[PBEsol on r2SCAN+rVV10 geometries] a free-standing (111) film of 6 cation layers cut from monoclinic (P21/c) ZrO2, bare, doped with 1 Al for Zr and 1 interstitial H per 49 Å² cell, dopants in the outermost cation layer (remark: the same calculation in r2SCAN+rVV10 missed its lab check; includes a lasting rearrangement of the host): dopant site energy relative to the mid-film position (negative = more stable) = -0.900 eV per Al